First-principles data

formula	symmetry	case	method	remark	E_f [eV]
B3P2As	P3m1	neutral As vacancy, 24-atom cell, from the pure elements	vdW-DF-cx	doubtful: it includes the strain energy of another functional's geometry	4.98
Ti₄MoNi	#123	neutral missing Mo atom, 24-site supercell, all Δμ = 0 relative to the elemental phases	MACE-MPA-0 (machine-learned potential)	-	1.50